DFT results

[SG4] SnHg2SiP4 (space group Ama2): average volume per atom = 22.9 Å3/atom
[OFR2] HfCo6Ge4Si2 (space group P312), Zn substituting for Ge (site 1 of 3), 1 in 12 (remark: doubtful: the cells may differ in a second way, such as a distortion that only some of them made, so their differences needn't come from the stated change): electronic DOS in a window of about ±0.4 eV centered on the Fermi energy = 0.579 states/eV per atom
[HSE] Zn8Cu4Ag (space group C2/m), In dopant on a Zn site (In_Zn) (12-fold site), substituted fraction x = 1/16 (remark: doubtful): energy of substitution = 0.34 eV
[r2SCAN+SOC] La5YSb6 (space group C2/m), (010) surface, 13.6 Å film: electronic DOS in a window of about ±0.2 eV centered on the Fermi energy = 0.151 states/eV per atom